[r2SCAN meta-GGA] cubic SrTiO₃ (Pm-3m) with Nb at 6.25% of the Ti positions and a dopant density of 1.0 × 10²¹ /cm³, periodic array of neutral dopants, at the undoped r2SCAN lattice, site symmetry m-3m (remark: not checked against measurements; forms that distort the whole host were lower): avg. NN bond length at the Nb atom = 1.965 Å, off-site displacement of the niobium atom = 0.00 Å, mean radius R1 of the replaced atom's first coordination shell in the dopant-free host = 1.953 Å